First-principles data

| formula | symmetry | functional | remark | result |
|---|---|---|---|---|
| Fm-3m ZrC(100)/Pmc21 AlInN2(010) [wurtzite (10-10)] junction | - | r2SCAN+rVV10 | - | shortest distance across 2.25 Å; interface dipole -0.167 eV |
| B2 CoHf | - | DFT (r2SCAN) | - | density 12.39 g/cm³; energy above competing phases -169 meV/atom; cohesive energy 5.96 eV/atom; states at Fermi level 0.38 per eV per atom |
| film of Ta on a-Al2O3 | - | r2SCAN with HSE06 band edges | a learned potential made the glass; doubtful | hole barrier 4.56 eV |
| Fm-3m Pd(111)/R-3 ZnSnF6(01-12) junction | - | r2SCAN+rVV10 | - | shortest distance across 2.47 Å; interface dipole -0.715 eV |
| Fd-3m Lu2Ti2O7(100)/P213 RuGe(100) | - | r2SCAN+rVV10 with HSE06 band edges | - | valence offset (film less substrate) -3.64 eV; conduction offset (film less substrate) 0.0826 eV |
| film of Sc3Mn on a-ZrO2 | - | DFT (r2SCAN) | a learned potential made the glass | work function of the parted electrode 3.18 eV; unrelaxed work of separation 4.36 J/m² |
| P-3m1 Ge2Sb2Te5(0001)/P-3m1 SnS2(0001) | - | r2SCAN+rVV10 with HSE06 band edges | - | valence offset (film less substrate) 2.08 eV; conduction offset (film less substrate) 0.133 eV |
| FeTa on amorphous HfO2 | - | r2SCAN with HSE06 band edges | a learned potential made the glass; doubtful | hole barrier 4.16 eV |
| R-3 TiNb3O6(10-11) on F-43m AlSb(110) | - | r2SCAN+rVV10 with HSE06 band edges | - | valence offset (film less substrate) -0.580 eV; conduction offset (film less substrate) -0.786 eV |
| tetragonal zirconia-type ZrO2(101) with a Ta(110) overlayer | - | r2SCAN+rVV10 | this method failed a lab check: a work of adhesion's change between two substrates | work of separation 2.40 J/m²; work of adhesion (at most twice the metal's surface energy) 2.40 J/m²; contact angle 99.2 degrees |
| orthorhombic Ni8SiP2 | Immm | DFT (r2SCAN) | - | net moment 0.00 μB per atom |
| GaGeTe/In2Se3-oct van der Waals heterostructure | - | r2SCAN+rVV10 | unreliable, as it has next to no gap | binding energy 13.5 meV/Å²; spacing 3.64 Å; interface dipole -0.624 eV |
| R-3m KPrS2(10-14)/P42/mnm SnO2(101) | - | r2SCAN+rVV10 with HSE06 band edges | 4f levels left out | valence offset (film less substrate) 1.62 eV; conduction offset (film less substrate) 1.84 eV |
| Pnnm FeP2(101)/Fdd2 Au2O3(110) junction | - | r2SCAN+rVV10 | - | shortest distance across 1.53 Å |
| Pbcn Rh2O3(100)/P4/nmm SnO(001) junction | - | r2SCAN+rVV10 | - | work of separation 1.72 J/m²; shortest distance across 2.51 Å; interface dipole 1.47 eV |
| P-3m1 SrZn2As2(0001) on Fm-3m Xe(111) | - | r2SCAN+rVV10 | - | work of separation 0.190 J/m²; shortest distance across 4.34 Å; interface dipole 0.0999 eV |
| C2221 BaNb2O6(001) on R-3m Cs2O(10-14) | - | r2SCAN+rVV10 | - | work of separation 1.78 J/m²; shortest distance across 1.79 Å; interface dipole 2.29 eV |
| monolayer ZrS2/PdBi2 interface | - | r2SCAN+rVV10 | - | unrelaxed work of separation 0.441 J/m²; spacing 3.17 Å; work function of the contact 3.81 eV; change of vacuum level on adding the sheet 1.46 eV |
| R3m KBrO3(11-20)/P-3m1 CaMg2As2(10-11), fit 2 | - | r2SCAN+rVV10 with HSE06 band edges | - | valence offset (film less substrate) -4.14 eV; conduction offset (film less substrate) -1.19 eV |
| rhombohedral TaTiC2 | R-3m | DFT (r2SCAN) | - | density 9.86 g/cm³; energy above competing phases 10 meV/atom; cohesive energy 7.86 eV/atom; states at Fermi level 0.28 per eV per atom |
| P42/mnm GeO2(110) contacted by Fm-3m Cu(110) | - | r2SCAN+rVV10 with HSE06 band edges | this method failed a lab check: a barrier's change between two metals on one substrate | electron barrier 0.611 eV; hole barrier 3.14 eV |
| Cmc21 HfGeTe4(010)/Cmce Bi2TeO6(010) | - | r2SCAN+rVV10 with HSE06 band edges | - | valence offset (film less substrate) 2.64 eV; conduction offset (film less substrate) 0.321 eV |
| a-Nb2Sr2O7 on top of 4H-SiC | - | DFT (r2SCAN) | a learned potential made the glass | insulator density 4.22 g/cm³; insulator's optical permittivity 3.34 |
| rock-salt zirconium monoarsenide | - | DFT (r2SCAN) | - | strain at the best match to 4H-SiC(0001) that keeps its symmetry 7.9 %; smallest cell that fits 4H-SiC(0001) within 2% 156 Å²; strain at the best simple match to 4H-SiC(0001) that keeps its symmetry 20.3 %; strain at the best simple match to 4H-SiC(0001) 12.8 % |
| Pnma PtSi(011) on Fdd2 Au2O3(010) | - | r2SCAN+rVV10 | - | shortest distance across 1.64 Å; interface dipole -1.26 eV |
| P21/m Ta2Se3(10-1) on Pmn21 AgCd2GaS4(100) | - | r2SCAN+rVV10 | this method failed a lab check: work of separation | work of separation 0.344 J/m² |
| Ta/InAlP2(110) interface | - | DFT (r2SCAN) | - | interface energy -0.262 J/m² |
| HfS2/WS2 van der Waals heterostructure | - | HSE06 with r2SCAN's spin-orbit shift | - | calculated lower sheet's gap 2.04 eV; calculated upper sheet's gap 2.01 eV |
| P63/mmc Na3As(10-11)/Pca21 HfO2(100) | - | r2SCAN+rVV10 with HSE06 band edges | - | valence offset (film less substrate) 4.29 eV; conduction offset (film less substrate) -1.03 eV |
| P-6m2 TaN(10-10)/P21/c HfO2(11-1) junction | - | r2SCAN+rVV10 | this method failed a lab check: work of separation | work of separation 1.24 J/m² |
| film of Hf3Ba on a-ZrO2 | - | DFT (r2SCAN) | a learned potential made the glass | work function of the parted electrode 2.63 eV; unrelaxed work of separation 2.82 J/m² |
| Pm-3m TmTl(110)/Pnma TiSi(001) junction, fit 2 | - | r2SCAN+rVV10 | - | work of separation 2.11 J/m²; shortest distance across 2.73 Å; contact potential -0.134 eV |